PBEsol run on cadmium metastannate (C2/m, no. 12) finished: conduction-band effective mass = 0.19 m₀
PBE run on aluminum tantalum nitride Al3Ta3N8 (R-3m, no. 166) finished: conduction-band effective mass = 0.40 m₀
r2SCAN run on Sr4Cl5F3 (P-43m, no. 215), in the unit cell of Ca4Cl5F3 finished: conduction-band effective mass = 0.80 m₀
PBEsol run on Na4H3F (Pm-3m, no. 221), -1% axial strain in the [110] direction finished: conduction-band effective mass = 0.46 m₀